DFT results

When an In atom (bonded to 6 O; 3.81 Å from the defect) at an O vacancy holding one H (charge +1; as H on metal; the missing O was bonded to 3 In; nearest metals In at 2.1 Å, In at 2.3 Å, In at 2.5 Å, Zn at 3.4 Å and In at 3.5 Å) in amorphous In-Ga-Zn oxide (In:Ga:Zn = 5:1:6) is calculated with r2SCAN (remark: such values missed their lab check, which had only other elements; a learned potential made the glass), the C_Q (e²qQ/h) of ¹¹⁵In is 217 MHz and the asymmetry parameter η of the electric field gradient tensor is 0.66. When an In atom (bonded to 5 O at 2.07 to 2.19 Å) in amorphous ternary oxide containing indium and gallium in a mole ratio of 1 to 1 (melt-quench model no. 7, without defects) is calculated with r2SCAN (remark: such values missed their lab check, which had only other elements; a learned potential made the glass), the C_Q (e²qQ/h) of ¹¹⁵In is 130 MHz and the asymmetry parameter η of the electric field gradient tensor is 0.75. We ran HSE06 on r²SCAN geometries on an In atom (bonded to 5 O at 2.08 to 2.29 Å) in a-InGaZnO (In:Ga:Zn = 3:1:1) (melt-quench model no. 6, without defects) (remark: such values missed their lab check, which had only other elements; a learned potential made the glass) and found that its C_Q (e²qQ/h) of ¹¹⁵In is -210 MHz. When an In atom (bonded to 5 O; 3.33 Å from the defect) at an O vacancy holding two H (charge +2; as one H on metal and a hydroxyl; the missing O was bonded to 3 In; nearest metals In at 1.9 Å, In at 2.2 Å, In at 2.7 Å, In at 3.1 Å and In at 3.3 Å) in amorphous ternary oxide containing indium and zinc in a mole ratio of 5 to 1 is calculated with LAK on r²SCAN geometries (remark: such values missed their lab check, which had only other elements; a learned potential made the glass), the C_Q (e²qQ/h) of ¹¹⁵In is -143 MHz.